Computed values

Cl solute at the Σ5(001) twist GB in bcc Mo, interstitial, 2.01 solute atoms/nm² by r2SCAN meta-GGA -> minimum Cl-Mo distance 2.35 Å, Bader charge of the Cl solute -0.99 e, Δδn (normal expansion, relative to clean GB) 0.23 Å